Computed values

With r2SCAN's bands fitted to HSE06's (with spin-orbit coupling), we obtain for Ca2P2Se6 [P21/c] a HSE06 band gap of the underlying bands, including spin–orbit coupling of 3.12 eV.